Simulation summary

transition-state theory on optB88-vdW//r²SCAN+rVV10 (no better than guessing on published processes) predicts that the initial uptake of tricarbonyl(trimethylenemethane)ruthenium after the inhibitor bis(dimethylamino)dimethylsilane (100 Pa; a full layer wherever it stays) on uncovered Mo(110) compared with a SiOCH surrogate, methylated amorphous SiO2 carrying 2.8 Si-bound CH3 and 1.4 OH per nm² (precursor gas at 10 Pa) (remark: r2SCAN+rVV10 missed its lab check on sticking probabilities; first steps on ideal surfaces, not a film's selectivity; one patch of a glass that a learned potential made; the limits are for a further step that takes 1 s or no time; the slab may have a lower form; this approach missed its lab check on selectivity; uptake on Mo(110) may be too high; uptake on SiOCH may be too high) has a minimum log10 ratio of the uptake rate on Mo(110) to that on SiOCH at 150 °C of 17.0, a minimum log10 ratio of the uptake rate on Mo(110) to that on SiOCH at 250 °C of 13.5, a minimum log10 ratio of the uptake rate on Mo(110) to that on SiOCH at 350 °C of 11.1, an upper bound on log10 of the uptake-rate ratio, Mo(110) to SiOCH, at 150 °C of 19.3, an upper bound on log10 of the uptake-rate ratio, Mo(110) to SiOCH, at 250 °C of 15.4 and an upper bound on log10 of the uptake-rate ratio, Mo(110) to SiOCH, at 350 °C of 12.6.